Calculated properties

1. MgZnSeS in P3m1: r2SCAN highest polar longitudinal optical phonon frequency 389 cm-1
2. BaCr2(P2O7)2 in P-1, No. 2: r2SCAN+U and HSE06 highest polar longitudinal optical phonon frequency 1291 cm-1
3. BiRuO4 in Pc, No. 7: r2SCAN and PBEsol+U highest polar longitudinal optical phonon frequency 709 cm-1
4. BaCu2SiSeS3 in P1, No. 1: r2SCAN highest polar longitudinal optical phonon frequency 533 cm-1